With r2SCAN+rVV10, we obtain for HfO2 (Pbcn, SG 60) with tellurium at 12.5% of cation sites (no applied stress, one SQS realization with cell contents Hf28Te4O64) an effective coordination of Te atoms of 4.9, a mean bond distance of Te to its bonded neighbours of 2.073 Å, an effective coordination of Hf atoms of 5.9, a mean bond distance of Hf to its bonded neighbours of 2.090 Å, an effective coordination of O atoms of 2.9 and a mean bond distance of O to its bonded neighbours of 2.089 Å.